bare Cu(111), reaction [C4H4N]* + HfCp(NMe2)3 → NMe2* + [C4H4N]Hf(C5H5)(NMe2)2* (HfCp(NMe2)3 = (cyclopentadienyl)tris(dimethylamido)hafnium) at a full inhibitor layer of pyrrole (bound by pyrrole → C4H4N* + ½ H2; 4.0 per nm²), 1.48 nm² cell
functional: r2SCAN+rVV10
remark: not checked against measurements; from a constrained structure, not a true saddle
ΔE‡ relative to the separated reactants: 0.98 eV
activation barrier from the adsorbed state: 1.90 eV

AlN(0001) with 0.75 ML NH2 + 0.25 ML NH3 on the surface Al atoms, reaction N-H* + Mo(NtBu)2(NMe2)2 → N-Mo(NtBu)2(NMe2)* + HNMe2 (Mo(NtBu)2(NMe2)2 = bis(tert-butylimido)bis(dimethylamido)molybdenum), surface cell area 1.00 nm²
functional: optB88-vdW//r2SCAN+rVV10
remark: r2SCAN+rVV10 missed its lab check on barriers; a lower path may exist; the polar slab has an unscreened field
ΔE‡ relative to the separated reactants: 0.06 eV

amorphous Si3N4 with 4.3 NH2 and 4.3 NH per nm², reaction N-H* + SiH2I2 → N-SiH2I* + HI, 1.16 nm² cell
functional: ωB97M-V//r2SCAN+rVV10 with a CCSD(T) cluster correction
remark: r2SCAN+rVV10 missed its lab check on barriers; its edge-sharing tetrahedra may be unusually reactive; one patch of a glass that a learned potential made; the slab has a lower form
ΔE‡ relative to the separated reactants: -0.59 eV

amorphous SiO2 with 4.1 OH per nm², reaction O-H* + TaCl5 → O-TaCl4* + HCl at a full inhibitor layer of (dimethylamino)trimethylsilane (bound by SiMe3(NMe2) + H* → SiC3H9* + C2H7N; 2.8 per nm²), less one molecule per cell,, 1.45 nm² cell
functional: ωB97M-V//r2SCAN+rVV10
remark: not checked against measurements; one patch of a glass that a learned potential made; the slab has a lower form
ΔE‡ relative to the separated reactants: -0.03 eV
activation barrier from the adsorbed state: 0.94 eV
transition-state destabilization by the inhibitor (positive if raised), inhibited minus uninhibited surface at their respective best sites: 0.47 eV
energy of the adsorbed products relative to the separated reactants: -0.58 eV
reaction energy from the separated reactants to the separated products: -0.21 eV

amorphous Al2O3 with 7.2 OH/nm², reaction [C5H7O2]* + Mo(PhEt)2 → [C5H7O2]Mo(PhEt)* + PhEt (Mo(PhEt)2 = bis(ethylbenzene)molybdenum) at a full inhibitor layer of acetylacetone (enol) (bound by Hacac + OH* → C5H7O2* + H2O; 3.6 per nm²), surface cell area 1.11 nm²
functional: HSE06-D3(BJ)//r2SCAN+rVV10
remark: not checked against measurements; from a constrained structure, not a true saddle; one patch of a glass that a learned potential made; the slab has a lower form; the top may be a constrained point on the way into the layer; the true top may be higher
ΔE‡ relative to the separated reactants: 1.92 eV

FSG (SiOF) with 7 at.% F (modeled as Si36F8O68), reaction Si-O + HF → Si-F + H-O of one molecule with one Si-O bond, a single typical 1.62 Å bond between the attacked Si (bound to 4 O) and the leaving O (bound to 2 Si, bond angle 150°)
functional: rev-vdW-DF2 on r2SCAN+rVV10 geometries
remark: barely checked against measurements; the glass is a bond-switching model; probably about 0.2 eV too low, to judge by coupled cluster on molecules
TS energy (relative to the isolated molecule and bare glass): 1.06 eV
E_act with respect to the molecule's most favorable state next to the bond: 1.28 eV

bare Mo(110), reaction Mo(NtBu)2(NMe2)2 → Mo(NtBu)(NMe2)2* + NtBu* (Mo(NtBu)2(NMe2)2 = bis(tert-butylimido)bis(dimethylamido)molybdenum) at a full inhibitor layer of pyridine (bound by pyridine → C5H4N* + ½ H2; 4.6 per nm²), 1.54 nm² cell
functional: rev-vdW-DF2//r2SCAN+rVV10
remark: not checked against measurements; from a constrained structure, not a true saddle; the inhibitors move aside, over an unknown barrier
ΔE‡ relative to the separated reactants: 8.45 eV
activation barrier from the adsorbed state: 9.11 eV
transition-state destabilization by the inhibitor (positive if raised), inhibited minus uninhibited surface at their respective best sites: 12.65 eV

hydrogenated amorphous silicon carbonitride (a-SiCN:H, 39 at.% H, Si36N22C28H54 cell), reaction Si-N + H2S → Si-SH + H-N of one molecule with one Si-N bond, for scission of one 1.77 Å bond chosen for a low saddle-point energy, between the attacked Si (bonded to 2 N, 2 C) and the leaving N (bonded to 1 H, 2 Si, at 116° and 118° to the bond)
functional: r2SCAN on r2SCAN+rVV10 geometries
remark: barely checked against measurements; the glass is a bond-switching model; probably about 0.2 eV too low, to judge by coupled cluster on molecules; the highest of 2 saddles; the attacked bond doesn't fully break; a higher saddle may lie on the way
TS energy (relative to the isolated molecule and bare glass): 0.44 eV
E_act with respect to the molecule's most favorable state next to the bond: 0.60 eV

amorphous HfO2 with 6.7 OH/nm², reaction Ru(tmm)(CO)3 → Ru(tmm)(CO)2* + CO (Ru(tmm)(CO)3 = tricarbonyl(trimethylenemethane)ruthenium) at a full inhibitor layer of butanethiol (bound by BuSH + OH* → C4H9S* + H2O; 3.3 per nm²), surface cell area 1.19 nm²
functional: r2SCAN+rVV10
remark: not checked against measurements; a structure isn't fully relaxed; from a constrained structure, not a true saddle; one patch of a glass that a learned potential made
ΔE‡ relative to the separated reactants: 3.13 eV
activation barrier from the adsorbed state: 3.83 eV
transition-state destabilization by the inhibitor (positive if raised), inhibited minus uninhibited surface at their respective best sites: 2.43 eV

pristine Ru(0001), reaction Ru(tmm)(CO)3 → Ru(tmm)(CO)2* + CO* (Ru(tmm)(CO)3 = tricarbonyl(trimethylenemethane)ruthenium) at a full inhibitor layer of 1-hexyne (bound by BuCCH → C6H9* + ½ H2; 6.3 per nm²), less one molecule per cell,, surface cell area 1.57 nm²
functional: optB88-vdW//r2SCAN+rVV10
remark: not checked against measurements; other bonds change too; the top may be a constrained point on the way into the layer
ΔE‡ relative to the separated reactants: 3.39 eV
transition-state destabilization by the inhibitor (positive if raised), inhibited minus uninhibited surface at their respective best sites: 6.54 eV

amorphous Ta2O5 with 4.7 OH/nm², reaction [C2H5O]* + Ru(EtCp)2 → EtCp* + [C2H5O]Ru(EtCp) (Ru(EtCp)2 = bis(ethylcyclopentadienyl)ruthenium) at a full inhibitor layer of ethanol (bound by EtOH + OH* → C2H5O* + H2O; 4.7 per nm²), surface cell area 1.27 nm²
functional: ωB97M-V//r2SCAN+rVV10
remark: not checked against measurements; from a constrained structure, not a true saddle; one patch of a glass that a learned potential made; the products lie above the transition state; the slab has a lower form
ΔE‡ relative to the separated reactants: 1.99 eV

bare TiN(100) surface, reaction [C4H9S]* + WCl5 → Cl* + [C4H9S]WCl4 at a full inhibitor layer of butanethiol (bound by BuSH → C4H9S* + ½ H2; 5.6 per nm²), less one molecule per cell,, surface cell area 1.78 nm²
functional: r2SCAN+rVV10
remark: not checked against measurements; from a constrained structure, not a true saddle; the reference layer relaxed to a lower form; the top may be a constrained point on the way into the layer
ΔE‡ relative to the separated reactants: -0.01 eV

pristine W(110), reaction Hf(OtBu)4 → C16H35HfO4* + H* (by C-H scission; Hf(OtBu)4 = tetrakis(tert-butoxo)hafnium) at a full inhibitor layer of ethanol (bound by EtOH → C2H5O* + ½ H2; 6.7 per nm²), surface cell area 1.48 nm²
functional: rev-vdW-DF2//r2SCAN+rVV10
remark: not checked against measurements; an unconfirmed saddle
ΔE‡ relative to the separated reactants: 2.21 eV
activation barrier from the adsorbed state: 2.90 eV
transition-state destabilization by the inhibitor (positive if raised), inhibited minus uninhibited surface at their respective best sites: 4.43 eV

SiOCN (amorphous, 11 at% H, model formula Si40O40N18C10H14), reaction Si-C + HF → Si-F + H-C of one molecule with one Si-C bond, arithmetic mean across 3 typical bonds
functional: r2SCAN+rVV10
remark: barely checked against measurements; the glass is a bond-switching model; probably about 0.2 eV too low, to judge by coupled cluster on molecules
TS energy (relative to the isolated molecule and bare glass): 1.43 eV
E_act with respect to the molecule's most favorable state next to the bond: 1.48 eV

hydroxylated ZrO2(-111) in the monoclinic phase, with 4.5 bridging OH/nm², reaction SiMe2(NMe2)2 → SiMe2(NMe2)* + NMe2* (SiMe2(NMe2)2 = bis(dimethylamino)dimethylsilane), surface cell area 1.33 nm²
functional: optB88-vdW//r2SCAN+rVV10
remark: r2SCAN+rVV10 missed its lab check on barriers; a lower path may exist
ΔE‡ relative to the separated reactants: 0.13 eV

pristine Pt(111), reaction Ru(tmm)(CO)3 → Ru(tmm)(CO)2* + CO* (Ru(tmm)(CO)3 = tricarbonyl(trimethylenemethane)ruthenium) at a full inhibitor layer of trimethoxy(propyl)silane (bound by Si(nPr)(OMe)3 → SiC6H15O3* + ½ H2; 1.8 per nm²), less one molecule per cell,, surface cell area 1.67 nm²
functional: optB88-vdW//r2SCAN+rVV10
remark: not checked against measurements
ΔE‡ relative to the separated reactants: -2.97 eV
activation barrier from the adsorbed state: 0.32 eV
transition-state destabilization by the inhibitor (positive if raised), inhibited minus uninhibited surface at their respective best sites: 0.06 eV
energy of the adsorbed products relative to the separated reactants: -3.19 eV

bare NiAl(110) surface, reaction HfCl4 → HfCl3* + Cl* at a full inhibitor layer of aniline (bound by aniline → C6H6N* + ½ H2; 4.3 per nm²), less one molecule per cell,, surface cell area 0.92 nm²
functional: rev-vdW-DF2//r2SCAN+rVV10
remark: not checked against measurements; the top may be a constrained point on the way into the layer
ΔE‡ relative to the separated reactants: 0.14 eV
transition-state destabilization by the inhibitor (positive if raised), inhibited minus uninhibited surface at their respective best sites: 1.09 eV

amorphous WO3 with 4.1 OH per nm² (a model of tungsten's native oxide), reaction Ru(tmm)(CO)3 → Ru(tmm)(CO)2* + CO (Ru(tmm)(CO)3 = tricarbonyl(trimethylenemethane)ruthenium) at a full inhibitor layer of trimethoxy(propyl)silane (bound by Si(nPr)(OMe)3 + H* → SiC5H13O2* + CH4O; 2.0 per nm²), less one molecule per cell,, 1.46 nm² cell
functional: HSE06-D3(BJ)//r2SCAN+rVV10
remark: not checked against measurements; from a constrained structure, not a true saddle; one patch of a glass that a learned potential made
ΔE‡ relative to the separated reactants: 1.36 eV
activation barrier from the adsorbed state: 2.24 eV
transition-state destabilization by the inhibitor (positive if raised), inhibited minus uninhibited surface at their respective best sites: 0.31 eV

Cu2O(100) with 5.6 bridging OH per nm² (a model of copper's native oxide), reaction Ru(tmm)(CO)3 → Ru(tmm)(CO)2* + CO (Ru(tmm)(CO)3 = tricarbonyl(trimethylenemethane)ruthenium) at a full inhibitor layer of acetic acid (bound by AcOH + OH* → C2H3O2* + H2O; 5.6 per nm²), 1.43 nm² cell
functional: r2SCAN+rVV10
remark: not checked against measurements; a surface atom is drawn up, over an unknown barrier; from a constrained structure, not a true saddle; its electronic state is in doubt
ΔE‡ relative to the separated reactants: 3.37 eV
activation barrier from the adsorbed state: 3.84 eV
transition-state destabilization by the inhibitor (positive if raised), inhibited minus uninhibited surface at their respective best sites: 2.91 eV